First-principles data

[HSE06 hybrid DFT] Hf3SnO8 (P2): energy of mixing ΔE_mix (reference states: SnO2 and HfO2, both in space group Pbcn) = 9.751 meV/atom